DFT results

crystal; system; theory; remark; result
α-quartz SiO2(0001) with 9.7 geminal silanols per nm²; "etch step (*O)Si(OH)3 + H2O(g) + NH3(g) → *OH + NH3(g) + Si(OH)4(g) (H2O breaking the last Si-O back bond, with NH3 as the proton's relay; once the site has reacted with 1 H2O), 1.44 nm² cell"; RPBE//r²SCAN+rVV10; "r2SCAN+rVV10 missed its lab check on barriers; other bonds change too"; transition-state energy relative to the adsorbed products 0.92 eV
Ge(110) surface with each topmost Ge atom bonded to one H atom; "etch step (*Ge)(*GeH)Ge(OH)2 + H2O(g) + H2O(g) → (*Ge)Ge(OH)3 + *GeH2 + H2O(g) (H2O breaking the Ge-Ge chain bond, with a second H2O as the proton's relay; once the site has reacted with 1 H2O), 1.36 nm² supercell"; r²SCAN+rVV10; "this method missed its lab check on barriers; a higher saddle may lie on the way; the saddle covers only a later part of the step; the saddle covers only part of the step"; transition-state energy relative to the adsorbed products 0.68 eV
near-interface Ge dangling bond with two Si and one Ge back-bonds at SiO2 on strain-relaxed Si0.75Ge0.25(001); 0.9 Å into the Si0.75Ge0.25 from interface 1, total charge 0, reaction: Ge• + NH3 → Ge-NH2 + H; RPBE; "one path at one site in one model; the bonds that change differ from those named; the released atom ends up bonded, not free; no saddle lies above both ends; not checked against measurements"; reverse barrier 0.00 eV
monoclinic HfO2(-111) with hydroxyl coverages of 2.3 OH/nm² (terminal) and 2.3 OH/nm² (bridging); reaction O-H* + SiMe3(OEt) → O-SiMe3* + EtOH (first ligand exchange), surface cell area 1.31 nm²; ωB97M-V//r²SCAN+rVV10; "r2SCAN+rVV10 missed its lab check on barriers; a higher saddle may lie on the way; other bonds change too"; reverse barrier (largest rise from a minimum to a saddle) 0.89 eV
hydroxylated β-Ga2O3(010) (5.8 nm⁻² terminal OH, 5.8 nm⁻² bridging OH); etch step *Ga + *OH + HBr(g) → *Ga-Br + H2O(g) (HBr turning OH into H2O), 1.37 nm² supercell; HSE06-D3(BJ)//r²SCAN+rVV10; "not checked against measurements; a barrierless path may exist; a higher saddle may lie on the way; the saddle covers only a later part of the step; the saddle covers only part of the step"; transition-state energy relative to the adsorbed products 0.56 eV
near-interface trivalent silicon (two Si back bonds, one O back bond), Al2O3 on Si(001); 0.6 Å into the Si from interface 2, the lower (001) face of Si against Al2O3, total charge 0, reaction: Si• + HF → Si-F + H; RPBE; "one path at one site in one model; the released atom ends up bonded, not free; an end point may not be fully relaxed; more than one step, with one saddle converged; not checked against measurements"; reverse barrier 1.63 eV
clean wurtzite ZnO(10-10) surface; ligand transfer O* + TiF4 → O-TiF3* + F*, which hands F to a top Zn atom (originally bonded to 3 O), surface unit cell of 1.34 nm²; RPBE//r²SCAN+rVV10; "not checked against measurements; a higher saddle may lie on the way; includes a rearrangement of the surface; the ligand ends on another atom; the saddle may be that of another motion"; reverse barrier 0.88 eV
clean AlAs(001)-c(4×4)β surface; reaction Ga(C2H5)3(g) → Ga(C2H5)2* + C2H5* (dissociative adsorption) at the two atoms of one dimer (bare As and bare As), dimer in the middle position of its block, in-plane cell area 1.28 nm²; RPBE//r²SCAN+rVV10; "r2SCAN+rVV10 missed its lab check on barriers; other bonds change too"; reverse barrier 0.48 eV
near-interface Si dangling bond with two Si neighbours and one O neighbour in Al:HfO2/SiO2/Si(001); 0.4 Å into the Si from interface 4, the lower (001) face of Si against SiO2, total charge 0, reaction: Si• + H2 → Si-H + H; r²SCAN+rVV10; "one path at one site in one model; the released atom ends up bonded, not free; an end point may not be fully relaxed; more than one step, with one saddle converged; the same calculation in HSE06 missed its lab check"; reverse barrier 0.87 eV
H-covered Si(001)-2×1, strained by −1.5% in its plane; "reaction H* + H* → H2(g) (recombinative desorption; both atoms leave one Si atom) with both atoms from the first of two neighbouring top atoms that aren't dimerised (SiH-H and SiH-H), surface cell area 2.29 nm²"; r²SCAN+rVV10; "this method missed its lab check on barriers; a higher saddle may lie on the way"; barrier for the back reaction of the adsorbed products 0.02 eV
non-defective Hf-O bond near the HfO2-on-GaAs(110) interface; 1.8 Å into the amorphous HfO2 from interface 1, the upper (110) face of GaAs against HfO2, total charge 0, reaction: Hf-O + H2 → Hf-H + H-O; r²SCAN; "one path at one site in one model; the products have a lower arrangement; not checked against measurements"; reverse barrier 0.28 eV
4H-SiC(0001):H (1 H per top Si); "etch step (*C)Si(OH)3 + H2O(g) → *CH + Si(OH)4(g) (H2O breaking the last Si-C back bond; once the site has reacted with 2 H2O), 0.98 nm² supercell"; HSE06-D3(BJ)//r²SCAN+rVV10; "r2SCAN+rVV10 missed its lab check on barriers; may include the relief of strain in an etched pit; on the hexagonally stacked one of this polytype's two terraces"; transition-state energy relative to the adsorbed products 4.35 eV
clean GaAs(110) surface; "etch step *GaF + HF(g) → *GaF-F + H (on 1 As) (HF splitting its H-F bond; once the site has reacted with 1 HF), 1.35 nm² supercell"; HSE06-D3(BJ)//r²SCAN+rVV10; "not checked against measurements; a higher saddle may lie on the way; other bonds change too; the product isn't quite the equation's; the saddle covers only a later part of the step; the saddle covers only part of the step"; reverse barrier 0.59 eV
an As dangling bond (backed by one As, one Ga and one In) near the interface of Al2O3 on As-terminated In0.5Ga0.5As(001); 1.4 Å into the In0.5Ga0.5As from interface 2, the lower As-terminated (001) face of In0.5Ga0.5As against Al2O3, total charge 0, reaction: among the atoms of As-H + HF, a step that breaks As-H, As-H and Al-F and forms As-F and H-H; HSE06; "one path at one site in one model; a more direct path may be much lower; an end point may not be fully relaxed; more than one step, with one saddle converged; the path dips below its end; not checked against measurements"; reverse barrier 0.08 eV
SiO2 layer on Si0.5Ge0.5(001) strained to match silicon in-plane; Si dangling bond (backed by two Si and one Ge, a centre of the Pb family) near the interface, 0.9 Å into the Si0.5Ge0.5 from interface 1, total charge 0, reaction: Si-H → bare Si + H in a nearby bond; r²SCAN; "one path at one site in one model; more than one step, with one saddle converged; the products have a lower arrangement; the same calculation in HSE06 missed its lab check"; reverse barrier 0.59 eV
an O vacancy near the interface of amorphous HfO2 on amorphous SiO2 (model 2); 1.0 Å into the amorphous HfO2 from interface 1, total charge 0, reaction: the O vacancy + H2 → 2 H on its cations; r²SCAN; "one path at one site in one model; the H2 is bound to the site; not checked against measurements"; reverse barrier 1.30 eV